Computed values

## Mo(PhEt)2 adsorbed on Mo(110) precovered with 4.6 H per nm², 1.75 nm² cell, PhEt: ethylbenzene
rev-vdW-DF2 results
Bader net charge Q_ads: -0.65 e

## Ir(CH2CH) on Ir(100)
rev-vdW-DF2 results
Bader net charge Q_ads: -0.04 e
adsorption-induced work function change at a coverage of one adsorbate per 1.19 nm²: -0.57 eV
wavenumber of the stiffest harmonic adsorbate mode: 3073 cm^-1

## SiH3(NMe2) adsorbed on bare 4H-SiC(11-20), molecular adsorption, coverage 0.93 nm⁻²
r2SCAN+rVV10 results
remark: at best metastable, as a reacted form is lower in r2SCAN+rVV10
sum of the net atomic Bader charges over the adsorbate: -0.05 e
adsorption-induced vacuum level shift: -1.37 eV

## HCO adsorbed on C2H5-precovered Ru(0001) with 4.9 C2H5 per nm², slab cell with a surface area of 1.02 nm²
rev-vdW-DF2 results
remark: the layer has a lower arrangement that the search missed; the search may have missed a lower arrangement of the layer
Bader net charge Q_ads: -0.53 e
adsorption-induced work function change: 0.01 eV
wavenumber of the stiffest harmonic adsorbate mode: 2758 cm^-1

## Si2Cl6 adsorbed on Si-terminated tetragonal MoSi2(112) precovered with 3.2 N(CH3)2 per nm², 1.24 nm² cell
rev-vdW-DF2 results
Bader net charge Q_ads: -0.03 e
adsorption-induced work function change: 0.08 eV
wavenumber of the stiffest harmonic adsorbate mode: 592 cm^-1

## Cl2 over fluorinated rutile TiO2(110) bearing F at 5.2 nm⁻² in terminal and 5.2 nm⁻² in bridging sites, molecular adsorption, coverage 0.87 nm⁻²
r2SCAN+rVV10 results
remark: the surface is metastable, as it has a lower form
sum of the net atomic Bader charges over the adsorbate: 0.03 e
adsorption-induced vacuum level shift: -0.05 eV

## CH3C(O)CHC(CH2)O adsorbed on Si-terminated IrSi(011) (axes b < a < c) precovered with 2.5 OH per nm², slab cell with a surface area of 1.57 nm²
rev-vdW-DF2 results
Bader net charge Q_ads: -2.14 e
adsorption-induced work function change: -0.09 eV
wavenumber of the stiffest harmonic adsorbate mode: 3053 cm^-1

## AlH(iPr-amd) adsorbed on Co(0001), iPr-amd: N,N'-diisopropylacetamidinate
rev-vdW-DF2 results
remark: some starts fell apart, so it may be short-lived
Bader net charge Q_ads: 0.32 e
adsorption-induced work function change at a coverage of one adsorbate per 1.33 nm²: -1.20 eV

## RuO4 on amorphous HfO2 with fluorine at 6.7 per nm², molecular adsorption, coverage 0.84 nm⁻²
r2SCAN+rVV10 results
remark: the gap nearly closes, so it's sensitive to the cell and method; one small patch, and a learned potential made the glass; the surface is metastable, as it has a lower form
sum of the net atomic Bader charges over the adsorbate: -0.17 e
adsorption-induced vacuum level shift: -0.28 eV

## MeCp adsorbed on Si-terminated HfSi(210) (axes b < c < a)
rev-vdW-DF2 results
Bader net charge Q_ads: -0.53 e
adsorption-induced work function change at a coverage of one adsorbate per 1.07 nm²: -0.37 eV
wavenumber of the stiffest harmonic adsorbate mode: 3143 cm^-1

## RuCp2 adsorbed on bare amorphous Al2O3, molecular adsorption, coverage 0.90 nm⁻²
r2SCAN+rVV10 results
remark: one small patch, and a learned potential made the glass; a bond of the surface opens
sum of the net atomic Bader charges over the adsorbate: 0.10 e
adsorption-induced vacuum level shift: -2.30 eV

## atomic N adsorbed on amorphous Si3N4 with 4.3 F and 4.3 NH per nm², 0.86/nm² coverage
r2SCAN+rVV10 results
remark: one small patch, and a learned potential made the glass; the surface is metastable, as it has a lower form; a bond of the surface opens
sum of the net atomic Bader charges over the adsorbate: -1.37 e
adsorption-induced vacuum level shift: 0.26 eV
unsigned net spin moment of the adsorbate by Hirshfeld population analysis: 0.30 Bohr magnetons

## Si3H8 adsorbed on Ru/Si-terminated CsCl-type RuSi(110) precovered with 3.1 PF3 per nm², slab cell with a surface area of 0.97 nm²
rev-vdW-DF2 results
remark: an adsorbate has partly split; it may split as it lands
Bader net charge Q_ads: 0.40 e
adsorption-induced work function change: -0.19 eV
wavenumber of the stiffest harmonic adsorbate mode: 2199 cm^-1

## Hf(NEtMe)4 adsorbed on bare wurtzite ZnO(10-10), coverage 0.54 per nm², intact
r2SCAN+rVV10 results
sum of the net atomic Bader charges over the adsorbate: 0.23 e
adsorption-induced vacuum level shift: -0.82 eV

## SiH3N(CH3)2 coadsorbed with a pre-existing Cp adlayer (1.9 per nm²) on Co/Si-terminated CoSi(100), slab cell with a surface area of 1.56 nm²
rev-vdW-DF2 results
remark: it may split as it lands
Bader net charge Q_ads: -0.17 e
adsorption-induced work function change: -0.32 eV
wavenumber of the stiffest harmonic adsorbate mode: 3036 cm^-1

## RuCp2 adsorbed on GaN(10-10), with one F on each top Ga and one H on each top N, molecular adsorption, coverage 1.01 nm⁻²
r2SCAN+rVV10 results
remark: the gap nearly closes, so it's sensitive to the cell and method
sum of the net atomic Bader charges over the adsorbate: 0.06 e
adsorption-induced vacuum level shift: -0.54 eV